DFT results

AgCdPS4 (space group C2) by PBEsol (remark: doubtful) -> orientationally averaged effective hole mass (harmonic average) 0.742 m_e